[DFT (r2SCAN)] Mn2FeAl3 (P4/mmm), (103) surface, ending in Mn2FeAl3 over Mn2FeAl3: local moment on the manganese atoms nearest the surface = 3.72 Bohr magnetons, local moment on the iron atoms nearest the surface = 2.58 Bohr magnetons
[DFT (r2SCAN)] VGe2 (P6222), (0001) surface, ending in VGe2 over VGe2: local moment on the vanadium atoms nearest the surface = 1.85 Bohr magnetons
[DFT (r2SCAN)] CoPt(001) surface (Pmma, no. 51), terminated by Pt over Co: local moment on the platinum atoms nearest the surface = 0.42 Bohr magnetons, local moment on the cobalt atoms nearest the surface = 2.25 Bohr magnetons
[DFT (r2SCAN)] TbMn6Sn6(0001) surface (P6/mmm, no. 191), terminated by half a layer of Sn over Sn (remark: 4f moments left out): local moment on the manganese atoms nearest the surface = 3.95 Bohr magnetons